DFT results

zinc-blende boron nitride, interstitial B, charge 0, spin 1/2, about C2v symmetry, nucleus: B with 4 N at 1.54 to 1.58 Å, 2.43 Å from the atom with the most spin, mean of 2 alike
functional: DFT-HSE06
remark: in a test radical the isotropic part was over 25% off the all-electron value
principal ¹¹B hyperfine value (smallest in size): 2.34 MHz
principal ¹¹B hyperfine value (middle in size): 2.52 MHz
principal ¹¹B hyperfine value (largest in size): 5.63 MHz
core-polarization part of the isotropic ¹¹B hyperfine coupling: 0.11 MHz

α-Al2O3 (space group R-3c), Zr on Al's site, charge -1, spin 1, about C3 symmetry, nucleus: Zr with 6 O at 2.12 to 2.23 Å, part of the defect and with the most spin
functional: PBEsol on HSE06 geometries
net spin on the atom (in its Voronoi cell): 1.218 electrons

SiHCl$_3$ adsorbed on the silicon-terminated (021) face of the C49 polymorph of TiSi$_2$ (a axis shortest, b axis longest)
functional: r2SCAN+rVV10//rev-vdW-DF2
remark: the same calculation in rev-vdW-DF2 missed its lab check on binding energies
harmonic free energy of adsorption at 10 Pa (200 °C): 0.85 eV
harmonic free energy of adsorption at 10 Pa (300 °C): 1.08 eV
harmonic free energy of adsorption at 10 Pa (400 °C): 1.31 eV

H-covered Si(001)-2×1, strained by +3.0% in its plane, reaction GeH4(g) + H* → GeH3* + H2(g) (exchange with a surface group; the two bonds swap partners) at a surface Si atom, 2.51 nm² cell
functional: transition-state theory on HSE06-D3(BJ)//r2SCAN+rVV10 with a CCSD(T) cluster correction
remark: not checked against measurements; a lower path may exist
log10 of the rate of crossing the barrier in s⁻¹ (from the gas at 1 Torr, per free site, 400 °C): -16.7
log10 of the rate of crossing the barrier in s⁻¹ (from the gas at 1 Torr, per free site, 600 °C): -11.9
log10 of the rate of crossing the barrier in s⁻¹ (from the gas at 1 Torr, per free site, 800 °C): -8.8
log10 of the rate of crossing the barrier in s⁻¹ (from the gas at 1 Torr, per free site, 1000 °C): -6.7
log10 of the rate constant of crossing the barrier in s⁻¹ (from the adsorbed state, 400 °C): -9.4
log10 of the rate constant of crossing the barrier in s⁻¹ (from the adsorbed state, 600 °C): -4.3

TiN(100) (clean surface), reaction Ru(PhEt)(Et-chd) → Ru(PhEt)* + Et-chd* (Ru(PhEt)(Et-chd) = (1-ethyl-1,4-cyclohexadiene)(ethylbenzene)ruthenium) at a full inhibitor layer of acetic acid (bound by AcOH → C2H3O2* + ½ H2; 5.6 per nm²), supercell area 1.78 nm², p$_{gas}$ = 10 Pa
functional: transition-state theory on r2SCAN+rVV10
remark: not checked against measurements; a structure isn't fully relaxed; from a constrained structure, not a true saddle; with estimated vibrations
log10 of the reaction probability per collision (250 °C): -47.4

amorphous InGaZnO4 (cooled at 270 K/ps), O atom (bonded to 2 In and 1 Ga; 2.98 Å from the defect) at an O vacancy holding two H (charge 0; as two H on metals; the missing O was bonded to 2 In, 1 Ga and 1 Zn; nearest metals Ga at 1.8 Å, In at 2.2 Å, In at 2.3 Å, Zn at 2.3 Å and In at 3.6 Å)
functional: HSE06 on r2SCAN geometries
remark: such values missed their lab check; a learned potential made the glass
quadrupole coupling C_Q of ¹⁷O: 5.35 MHz

dissociative electron ionisation of an isolated IrFCl molecule giving neutral IrCl, F⁺ and 2 outgoing electrons
functional: r2SCAN-D4//ωB97X-D3(BJ)
remark: not checked against measurements
thermochemical threshold energy at 0 K: 22.40 eV

gas-phase reaction AuMe(CO) → AuMe + CO
functional: ωB97M-V//PBE0-D3(BJ)
remark: this method missed its lab check
bond dissociation enthalpy at 298 K: 134.8 kJ/mol
Gibbs energy of reaction at 298 K and 1 bar: 92 kJ/mol
Gibbs energy of reaction at 500 K and 1 bar: 61 kJ/mol
Gibbs energy of reaction at 700 K and 1 bar: 32 kJ/mol

methylated amorphous SiO2 (a model of SiOCH), with 2.8 Si-CH3 and 1.4 OH per nm², reaction O-H* + Ru(acac)3 → O-Ru(acac)2* + Hacac (Ru(acac)3 = tris(acetylacetonato)ruthenium) at a full inhibitor layer of (dimethylamino)trimethylsilane (bound by SiMe3(NMe2) + H* → SiC3H9* + C2H7N; 0.7 per nm²), 1.45 nm² cell, gas at 10 Pa
functional: transition-state theory on optB88-vdW//r2SCAN+rVV10
remark: not checked against measurements; an unconfirmed saddle; crowded by its periodic images; one patch of a glass that a learned potential made; the slab may have a lower form; with estimated vibrations
Arrhenius activation energy of the reaction from the adsorbed state (250 °C): 1.62 eV
log10 of the rate constant of the reaction from the adsorbed state in s⁻¹ (250 °C): -5.3

monoclinic HfO2(001) on amorphous SiO2, O vacancy with 2 La in place of 2 Hf beside it (charge +2; 1.0 Å into the monoclinic HfO2 from the interface; nearest its centre are La at 1.7 Å, La at 1.8 Å and O at 2.1 Å) in a stack
functional: PBEsol on HSE06 geometries
remark: atoms' shifts narrowly missed their lab check; one small model of the interface
initial-state Si 2p binding-energy shift caused by the defect (one atom 4.5 Å from the defect's centre): 1.39 eV

a-In–Ga–Zn–O with cation ratio In:Ga:Zn = 4:1:1, O atom (bonded to 3 In and 1 Zn; 3.09 Å from the defect) at interstitial H (charge -1; as H on metal; nearest metals Zn at 1.6 Å, In at 1.8 Å, In at 3.0 Å, Ga at 3.2 Å and In at 3.2 Å)
functional: DFT-r2SCAN
remark: not checked against measurements; a learned potential made the glass; usually not the lowest form at this charge; without the cell's charged background, about 0.2 eV higher per unit of positive charge; with the core hole its sign may differ
initial-state O 1s binding-energy shift (relative to its element's mean in the defect-free film): -0.20 eV
initial-state O 1s binding-energy shift (relative to the same atom without the defect): -0.04 eV

surface reaction CH$_3$N(C)CHCH$_2$N(CH$_2$)CH$_2$_ads → CH$_3$N(C)CHCH$_2$_ads + CH$_2$NCH$_2$_ads at the Al/Co-terminated (110) surface of CoAl
functional: RPBE//rev-vdW-DF2
activation barrier from the adsorbed reactant: 0.83 eV